Simulation summary

| Formula | System | Functional | Remark | Initial-state O 1s binding-energy shift (relative to its element's mean in the defect-free film) [eV] | Initial-state O 1s binding-energy shift (relative to the same atom without the defect) [eV] |
|---|---|---|---|---|---|
| melt-quenched amorphous InGaZnO4 (quench rate 3 K/ps) | O atom (bonded to 2 In and 2 Zn; 3.09 Å from the defect) at an O vacancy holding one H (charge -1; as H on metal; the missing O was bonded to 2 In and 1 Ga; nearest metals Ga at 1.5 Å, In at 1.8 Å, In at 2.3 Å, Zn at 3.1 Å and Zn at 3.2 Å) | r2SCAN meta-GGA | not checked against measurements; a learned potential made the glass; it may ionize in a larger cell; metals trap two of the electrons, and in HSE06 such forms are almost never as stable as charge +1; without the cell's charged background, about 0.2 eV higher per unit of positive charge; with the core hole its sign may differ | 0.01 | -0.35 |